Computed values

[r²SCAN+rVV10] tetragonal (P42/nmc) phase of ZrO₂ doped with Mg on 3.12% of cation sites, with 1.56% of the O sites vacant for charge compensation, clamped to the polar phase's (001) plane at -2% biaxial strain, in its own lowest orientation, one quasi-random Zr31MgO63 cell: effective coordination number of Mg = 5.5, mean bond length of Mg = 2.106 Å, effective coordination number of Zr = 6.9, mean bond length of Zr = 2.149 Å, effective coordination number of O = 3.5, mean bond length of O = 2.148 Å
[r²SCAN+rVV10] Pca2₁ HfO₂ with 3.12% Mg on cation sites, compensated by vacancies on 1.56% of O sites, (111) film at -1% biaxial strain, one quasi-random Hf31MgO63 cell: effective coordination number of Mg = 5.6, mean bond length of Mg = 2.094 Å, effective coordination number of Hf = 6.7, mean bond length of Hf = 2.122 Å, effective coordination number of O = 3.4, mean bond length of O = 2.120 Å